{"compound": "monoclinic Ti3As4", "space_group": "#12", "method": "r2SCAN+rVV10", "remark": "the magnetic order is undecided", "largest atomic magnetic moment [μB]": 0.32, "Js [T]": 0.00, "abs((N_↑ − N_↓)/(N_↑ + N_↓)) at EF [%]": 0.00, "energy advantage of parallel spin alignment over the best alternative arrangement [meV per magnetic atom]": -0.8}
{"compound": "tetragonal ZnSiP2", "space_group": "#115", "expt.": "ZnSiP2 (chalcopyrite, I-42d): band gap = 2.07 eV", "method": "HSE", "theoretical energy band gap [eV]": 1.46}
{"compound": "orthorhombic Si3BP5", "space_group": "#21", "method": "r2SCAN+rVV10", "average volume per atom [A^3/atom]": 17.0}
{"compound": "tetragonal MoAgCsS4(1 3 0) surface", "space_group": "#82", "method": "r2SCAN+rVV10", "surface energy σ [J/m^2]": 0.26}
{"compound": "cubic Ir16Sc6Si7", "space_group": "#225", "method": "r²SCAN", "rigidity modulus [GPa]": 76, "E [GPa]": 205}
{"compound": "orthorhombic TlFeO4C", "space_group": "#29", "method": "r2SCAN+U", "average volume per atom [A^3/atom]": 14.4}
{"compound": "cubic Re2Ti2SrBa3O12", "space_group": "#224", "method": "r2SCANh", "largest atomic magnetic moment [μB]": 1.31, "Js [T]": 0.00, "energy advantage of parallel spin alignment over the best alternative arrangement [meV per magnetic atom]": -143}
{"compound": "CoO2", "space_group": "I-42d", "method": "r2SCAN+U", "theoretical min. direct gap [eV]": 1.71}
{"compound": "Ba2Ru2ZnSb4", "space_group": "P-421m", "method": "r²SCAN", "ρ [g/cm³]": 6.57, "energy relative to competing phases [meV atom⁻¹]": 145, "cohesive energy Ec [eV atom⁻¹]": 3.70, "electronic density of states at the Fermi level N(EF) [per eV per atom]": 0.40}
{"compound": "triclinic Au2SbSe3", "space_group": "#2", "system": "no spin", "method": "r2SCAN+rVV10", "theoretical min. direct gap [eV]": 0.83}
{"compound": "HgThMoSe6", "space_group": "P1", "method": "r2SCAN+rVV10", "net magnetic moment μ [Bohr magnetons per atom]": 0.00}
{"compound": "Mo3GaC2", "space_group": "P63/mmc", "method": "r²SCAN", "net magnetic moment μ [Bohr magnetons per atom]": 0.00}
{"compound": "cubic perovskite OsBaO3", "method": "r²SCAN", "rigidity modulus [GPa]": 100, "E [GPa]": 256}
{"compound": "MgCuZn3", "space_group": "P63/mmc", "method": "r²SCAN", "ρ [g/cm³]": 5.57, "energy relative to competing phases [meV atom⁻¹]": 158, "cohesive energy Ec [eV atom⁻¹]": 2.00, "electronic density of states at the Fermi level N(EF) [per eV per atom]": 0.29}
{"compound": "monoclinic RuTi2GaSr4O12", "space_group": "#12", "method": "r2SCAN+U", "ΔHf [eV atom⁻¹]": -2.93}
{"compound": "SrZnNiO3", "space_group": "Pmmm", "method": "r2SCAN+U", "ΔHf [eV atom⁻¹]": -1.95}